{"formula": "NaScS2", "sg": "R-3m, #166", "xc": "hybrid DFT (HSE06)", "calculated band gap [eV]": 2.7}
{"formula": "YBiTe8", "sg": "P4mm, #99", "xc": "rev-vdW-DF2", "volume [Å³/atom]": 32}